Simulation summary

According to r2SCAN-D4//ωB97X-D3(BJ), the gas-phase dissociative electron attachment e⁻ + Ru(CO)2(tBu-dad) → Ru(CO)2⁻ + tBu-dad (tBu-dad: 1,4-di-tert-butyl-1,4-diazabutadiene) (remark: not checked against measurements; a ground state's spin is unsure) has a 0 K thermochemical limit for the reaction of 1.54 eV.
According to hybrid DFT (HSE06), the Co_i defect in ordered Hf0.5Zr0.5O2 in #2 (ordered compound, μi set to the pure elements) (remark: a lower state may be missing; a hybrid suits this metal reservoir poorly; not checked against measurements) has a defect formation energy E^f for a mid-gap Fermi level of 1.14 eV, an energetically most favorable charge state, Fermi level halfway between VBM and CBM of 2 e, a formation energy in the +3 charge state with the Fermi level at the valence band maximum of -5.51 eV, a formation energy in the +2 charge state with the Fermi level at the valence band maximum of -4.31 eV, a formation energy in the +1 charge state with the Fermi level at the valence band maximum of -1.23 eV and a formation energy in the 0 charge state with the Fermi level at the valence band maximum of 3.29 eV.